DFT results

CdSb₄Te₄ (P3̄m1, #164) was studied in HSE06 with spin-orbit coupling, where its bandgap calculated using HSE06 with SOC equals 0.11 eV and its E_inv (HSE06, negative for inverted bands) equals -0.38 eV. Within HSE06 with spin-orbit coupling, SrGa2BiAs (P21/m) is found to have a bandgap calculated using HSE06 with SOC of 0.08 eV and an E_inv (HSE06, negative for inverted bands) of -0.44 eV. Within HSE06 with spin-orbit coupling, OsTcTaGe (F4̄3m, #216) is found to have a bandgap calculated using HSE06 with SOC of 0.00 eV and an E_inv (HSE06, negative for inverted bands) of -0.17 eV. Within HSE06 with spin-orbit coupling, In2Ge2Te (I41/amd) is found to have a bandgap calculated using HSE06 with SOC of 0.00 eV and an E_inv (HSE06, negative for inverted bands) of -1.08 eV.